Calculated properties

Calculations on Ag-doped Ir Σ5 (310)[001] symmetric tilt grain boundary (fcc) (Ir substitutional site, 2.9 Å off the boundary plane, 1 solute/0.94 nm²) with r2SCAN (remark: this method missed its lab check) yield a solute binding energy relative to a substitutional site in bulk Ir, negative if bound of -0.08 eV.